First-principles data

Mo interstitial in hydrogenated amorphous silicon carbonitride (a-SiCN:H, 21 at.% H), energetically preferred site of each cell, arithmetic mean over cells by HSE06 on r2SCAN geometries (remark: not checked against measurements; the glass is a bond-switching model; the guest binds to a flaw of the glass in some cells) => transition level above valence band (+3/+1) 0.59 eV, transition level above valence band (+1/0) 0.93 eV
GaAs, H–Ga defect pair (H_i–Ga_As), μ_tot(q = 0) = 1 μB, μ_tot(q = -1) = 0 μB by HISS (remark: this method missed its lab check) => transition level above valence band (0/-1) 0.58 eV, transition level below conduction band (0/-1) 1.14 eV
monoclinic HfO2 (P21/c), W on Hf's site next to a vacancy of O, on the O site with 3 Hf neighbours at a mean 2.08 Å, net spin 2 μB at charge -2 and 1 μB at charge -3 by HISS (remark: the spin is unsure; this method missed its lab check) => transition level above valence band (-2/-3) 5.83 eV, transition level below conduction band (-2/-3) 0.75 eV
cubic La2O3 (Ia-3, cubic), interstitial Ti atom by DD-RSH-CAM (remark: a lower state may be missing; less sure for a partly filled d or f shell; r2SCAN misplaces the host's 4f levels; the host's gap may be too wide; this method missed its lab check) => transition level above valence band (+4/+3) 3.83 eV, transition level below conduction band (+4/+3) 2.38 eV, transition level above valence band (+3/+2) 4.51 eV, transition level below conduction band (+3/+2) 1.71 eV
interstitial Cl inside the layer in free-standing monolayer ZrNCl (β) by rev-vdW-DF2 (remark: the same atoms are lower as another defect; its charges may be different centres; such values missed their lab check) => transition level above valence band (0/-1) 1.92 eV, transition level below conduction band (0/-1) 0.00 eV, transition level relative to the vacuum level (0/-1) -4.96 eV
added Rh atom in a-Ta2O5, energetically preferred site of each cell, arithmetic mean over cells by HSE06 on r2SCAN geometries (remark: not checked against measurements; a learned potential made the glass) => transition level above valence band (+3/+2) 2.42 eV, transition level above valence band (+2/+1) 2.85 eV, transition level above valence band (+1/-1) 3.60 eV
4H-SiC, vanadium substitutional on Si next to a S substitutional on C, minimum-energy configuration at every charge state by DFT-r2SCAN (remark: not checked against measurements) => transition level above valence band (+1/0) 2.45 eV, pressure coefficient of the transition level's height above the valence band (+1/0) 7 meV/GPa, pressure coefficient of the transition level's depth below the conduction band (+1/0) -4 meV/GPa
trigonal YOF, P substitutional on O by DD-RSH-CAM (remark: an unsure finite-size correction; the host's gap may be too wide; this method missed its lab check) => transition level above valence band (+7/+5) 4.03 eV, transition level below conduction band (+7/+5) 4.49 eV